First-principles data

DD-r2SCANH predicts that C<sub>9</sub>H<sub>7</sub>N<sub>5</sub> in P-1 (under 1.5 GPa) has a calculated direct band gap of 6.101 eV.